DFT results

Within r²SCAN, CdZnMnTe₃(010) (Imm2) is found to have an ionization potential (IP) of 5.62 eV. YGe₃ (Cmcm) was studied in GGA-PBEsol, where its shear elastic modulus equals 57 GPa and its elastic modulus (E) equals 139 GPa. AlAsO3 (R-3) was studied in r²SCAN, where its magnetization M equals 0.00 Bohr magnetons per atom. PtThS2 (P3m1) was studied in HSE, where its computed minimum vertical gap between the valence and conduction bands equals 0.53 eV and its computed E_gap with SO coupling equals 0.45 eV. anti-K2NiF4-type Sr₄Sb₂O was studied in AFQMC on cohesion (against r²SCAN+rVV10), where its auxiliary-field quantum Monte Carlo correction to the cohesive energy equals -0.24 eV/atom. CsSbSe₂ (P2₁/c) was studied in diffusion Monte Carlo on cohesion (with LDA's fixed nodes), where its DMC atomization energy per atom equals 2.95 eV/atom. wurtz-stannite Ag₂CdSiS₄ was studied in r²SCAN, where its shear elastic modulus equals 16 GPa and its elastic modulus (E) equals 45 GPa. MnSb₂F₁₂(001) (P-1) was studied in r²SCAN+rVV10, where its E_surf equals 0.15 J m⁻². CsLiCd₃O₄ (Cm) was studied in HSE, where its computed minimum vertical gap between the valence and conduction bands equals 2.28 eV and its computed E_gap with SO coupling equals 2.28 eV. Cu₂CoO₄ (Fd-3m) was studied in r²SCAN, where its E_form equals -0.85 eV/atom. Within r²SCAN, Ni₂BiS (Pmma) is found to have an E_form of -0.23 eV/atom. Within r²SCAN, PbTh₂N₂ (I4/mmm) is found to have a V/N of 24.1 A^3/atom.